First-principles data

compound & symmetry & method & total magnetic moment per atom [μB per atom] \\
\hline
CrPt$_{2}$Al$_{4}$ & R$\bar{3}$m, no. 166 & PBEsol+SOC & 0.0 \\